- gaseous Cr(CO)5(SMe2), name: pentacarbonyl(dimethyl sulfide)chromium: ωB97M-V without VV10//ωB97X-D3(BJ) (remark: not checked against measurements) isotropic static electronic polarizability 23.1 Å3